formula; symmetry; case; theory; remark; result
pristine Ru(0001); -; band of the scissor of CH2 bonded to C and three Ru (one mode per cell) at the reacting site after the step ZnEt2 → ZnEt* + Et*, slab model with a cell area of 1.0 nm²; r2SCAN+rVV10; "not checked against measurements; the product may have lower forms"; IR intensity per cell with the field normal to the surface 0.0 km/mol
the gas-phase protolysis Cu(P(CH3)3)Cp + HCl → Cu(P(CH3)3)Cl + CpH; -; -; transition-state theory with Eckart tunneling on PBE0-D3(BJ)//ωB97X-D3(BJ); the same calculation in ωB97M-V missed its lab check on rates; "common logarithm of the high-pressure limiting rate coefficient in cm³ molecule⁻¹ s⁻¹ at 100 °C -12.5; common logarithm of the high-pressure limiting rate coefficient in cm³ molecule⁻¹ s⁻¹ at 200 °C -12.8; common logarithm of the high-pressure limiting rate coefficient in cm³ molecule⁻¹ s⁻¹ at 300 °C -12.9; common logarithm of the high-pressure limiting rate coefficient in cm³ molecule⁻¹ s⁻¹ at 400 °C -13.0"
decomposition of *RhCl(PF3)2 to *RhCl(PF3) and *PF3 on CH3-modified Rh(211) (CH3 coverage 7.9 nm⁻²); -; periodic surface cell of 1.78 square nanometres; harmonic transition-state theory on optB88-vdW//rev-vdW-DF2; "the same calculation in rev-vdW-DF2 missed its lab check on clean surfaces' barriers; the layer rearranges into a higher form than its reference, and a lower one may exist; the search may have missed a lower arrangement of the layer; only an estimate, as no saddle converged; may be too fast, as any rise to the separated fragments isn't counted"; log10 of the reactive uptake coefficient at 300 °C, excluding site blocking by the layer -1.3
HfO2; Pca21; C on O's site next to Ta on Hf's site, charge +3, at a 3-fold site of O, C1 symmetry, local vibrational mode: the only one; r2SCAN; its lab check passed, but had no case like this; "harmonic vibrational frequency 963 cm-1; harmonic frequency with ¹³C substituted for ¹²C at the defect C atom 933 cm-1"
Sc-W co-doped m-ZrO2 (P21/c), 12.5 cat% Sc and 6.25 cat% W; -; σ = 0, single SQS configuration, Zr26Sc4W2O64; HSE06; not checked against measurements; "pseudocubic short-axis length 5.128 Å; intermediate pseudo-cubic cell parameter 5.174 Å; largest pseudocubic lattice parameter 5.307 Å"
amorphous In-Zn oxide (In:Zn = 2:1); -; O atom (bonded to 4 In at 2.14 to 2.27 Å), defect-free, quenched sample 5; HSE06 on r2SCAN geometries; "such values missed their lab check; a learned potential made the glass"; nuclear quadrupole coupling constant C_Q of ¹⁷O 1.74 MHz
Bi_2 on clean rutile TiO2(110); -; not reacted with the substrate; HSE06+D3(BJ)//r2SCAN+rVV10; "the same calculation in r2SCAN+rVV10 missed its lab check; depends on the slab's thickness"; E(heaped or upright) − E(flat-lying) 0.75 eV
otherwise clean pseudomorphic Si0.5Ge0.5(001)-2×1 on Si (−2.0% in-plane strain); -; "reaction SiH2Cl* → SiH2* + Cl* (decomposition of an adsorbed fragment; the group's Cl moves to a surface Si atom that is three or more bonds from its site, and its Si atom bonds to a surface Si atom that is two bonds from its site) at the two atoms of one dimer (Si-SiH2Cl and Si-Cl), 2.36 nm² simulation cell"; r2SCAN+rVV10; "a state with two lone dangling bonds may have a lower, spin-polarized form; one random arrangement of the alloy; the reference surface relaxed to a lower form"; "bond distance of the new Cl-Si bond in the product state 2.08 Å; Si-Si bond length of the newly formed bond in the product 2.39 Å"
bare Pd(111) surface; -; "surface Pd atom (bonded to 9 Pd, and to C of the adsorbate; 0.1 Å above the adsorbate-free surface's top heavy atom; one of 5 alike) beside reacted W(CO)6 (split into C5O5W (on Pd) and CO (on Pd)), adsorption density 0.95 nm⁻²"; r2SCAN on r2SCAN+rVV10 geometries; other products may be lower; "ground-state q_Bader(Pd) 0.07 e; final-state Bader charge of Pd, including the core-hole charge 0.26 e; initial-state ΔBE(Pd 3d5/2) range across like atoms (max − min) 0.07 eV"
polar orthorhombic (Pca21) Hf0.5Zr0.5O2 with La on 3.12% of the cation sites, Gd on 3.12% of the cation sites and compensating vacancies on 1.56% of the O sites; -; stress-free, one quasi-random Hf15Zr15LaGdO63 cell, uniform polarization reversal with oxygen crossing the cation planes, through Pbcm; HSE06 on r2SCAN+rVV10 geometries; 4f levels left out; computed energy gap (at the transition state) 4.91 eV
clean InAs(110); -; "Cl atom (in Cl3Ti; bonded to Ti; one of 3 alike) of the adsorbed product of the step TiCl4 → TiCl3* + Cl*, adsorption density 0.64 nm⁻²"; HSE06 ΔSCF on r2SCAN+rVV10 geometries; "its lab check passed, but had no case like this; the product may have lower forms"; Cl 2p3/2 binding energy (referenced to the vacuum level of the adsorbate-free surface, calibrated to one measured line) 204.27 eV
Pt; Fm-3m; Au migration by the vacancy mechanism, path: the lowest for long-range travel, on Pt's site, paired with a vacancy of Pt; PBEsol; -; Em 1.36 eV
atomic O on CH2CHCHCH2-precovered Mo(110) (1.8 CH2CHCHCH2/nm²); -; periodic surface cell of 1.12 square nanometres; rev-vdW-DF2; "this method missed its lab check on clean surfaces; the layer has a lower arrangement that the search missed"; "energy of formation from H2O(g) and H2(g) -1.94 eV; weakening of adsorption relative to the clean surface (positive if weaker) -0.11 eV"
the reaction CH2N* → HCN* + H* on Si/Ti-terminated Ti5Si3(0001); -; -; rev-vdW-DF2; the program warned about an electronic state; "breaking C-H bond distance at the TS 1.64 Å; transition-state imaginary-mode wavenumber with immobile slab atoms, sign dropped 834 cm-1; net QTAIM charge on the adsorbate in the transition state -1.79 e; zero-point energy correction to the forward activation energy -0.13 eV"
amorphous In-Zn oxide (In:Zn = 1:2); -; "Zn atom (bonded to 5 O; 3.29 Å from the defect) at interstitial H (charge -1; as H on metal; nearest metals In at 1.9 Å, In at 2.0 Å, Zn at 2.8 Å, In at 2.9 Å and Zn at 3.1 Å)"; HSE06 on r2SCAN geometries; "such values missed their lab check; a learned potential made the glass; usually not the lowest form at this charge"; ⁶⁷Zn NMR quadrupolar coupling parameter C_Q -35.6 MHz
HfZrO4; Pc, no. 7; defect pair of a Ti-on-Hf substitution and an Al-on-Zr substitution, polar orthorhombic phase, Hf and Zr in alternate (001) planes, charge -2, spin 1/2, about C1 symmetry, nucleus: O with 1 Ti at 2.03 Å, 1 Zr at 2.06 Å and 1 Hf at 2.11 Å, 2.03 Å from the atom with the most spin; r2SCAN on HSE06 geometries; -; "CQ(¹⁷O) 1.66 MHz; net unpaired spin inside the atomic Voronoi polyhedron 0.009 electrons"